DFT results

Compound & Symmetry & Functional & Result \\
\hline
Au₂Pt₂Pd₃ & P1̄, triclinic & r2SCAN & Pt-site Vzz -3.36 ×10²¹ V/m²; η of the EFG at Pt 0.26; Au-site Vzz -1.81 ×10²¹ V/m²; η of the EFG at Au 0.25; magnitude of e²qQ/h at the Au site 24.0 MHz; highest pure quadrupole resonance frequency of gold 12.1 MHz \\
Sr2HgI4 & R-3m & r²SCAN+rVV10 & Hg-site Vzz -1.06 ×10²¹ V/m²; η of the EFG at Hg 0.00 \\
IrNiVTa & Pmmm, orthorhombic & r2SCAN & Ir-site Vzz -7.96 ×10²¹ V/m²; η of the EFG at Ir 0.08; magnitude of e²qQ/h at the Ir site 157 MHz; highest pure quadrupole resonance frequency of iridium 78.6 MHz \\
PtIrB & P2₁/m, monoclinic & r2SCAN & B-site Vzz -0.40 ×10²¹ V/m²; magnitude of e²qQ/h at the B site 0.397 MHz; highest pure quadrupole resonance frequency of boron 0.199 MHz \\
In₂Ir₂RhY₃Ge & Amm2, orthorhombic & r2SCAN & Ir-site Vzz 32.9 ×10²¹ V/m²; η of the EFG at Ir 0.37; magnitude of e²qQ/h at the Ir site 649 MHz; highest pure quadrupole resonance frequency of iridium 332 MHz \\
IrPCl₂ & P3m1, trigonal & r²SCAN+rVV10 & Ir-site Vzz -5.57 ×10²¹ V/m²; η of the EFG at Ir 0.00; magnitude of e²qQ/h at the Ir site 110 MHz; highest pure quadrupole resonance frequency of iridium 55.0 MHz \\
In₃Au₃AgPd₂ & P6̄2m, hexagonal & r2SCAN & Ag-site Vzz 0.95 ×10²¹ V/m² \\
Au₂Pt₇Ca₃ & R3̄m, rhombohedral & r2SCAN & Au-site Vzz -27.0 ×10²¹ V/m²; η of the EFG at Au 0.00; magnitude of e²qQ/h at the Au site 357 MHz; highest pure quadrupole resonance frequency of gold 178 MHz \\